Calculated properties

* MgSc2HfO6 (R3): mBEEF volume 12 Å³/atom
* ordered InTe0.25S0.75 (Pm): PBEsol volume 25 Å³/atom
* RbK2ReO4 (I-4), biaxially strained by -0.8% in the (001) plane: r2SCAN+rVV10 volume 19 Å³/atom
* NaAgHgSiSeTe3 (P1): HSE06 volume 31 Å³/atom